First-principles data

With HSE06, we obtain for a silver atom occupying an antimony lattice site (Ag(Sb)) in antimonselite (antimony selenide) (4c Wyckoff site, 6 Se neighbors, mean distance 2.95 Å) (remark: this charge state isn't settled) a nearest-neighbour distance d_NN of Ag (neighbour: Se), charge -2 of 2.68 Å, a silver displacement from the lattice site in the -2 charge state of 0.67 Å, a nearest-neighbour distance d_NN of Ag (neighbour: Se), charge -4 of 2.72 Å and a silver displacement from the lattice site in the -4 charge state of 0.44 Å.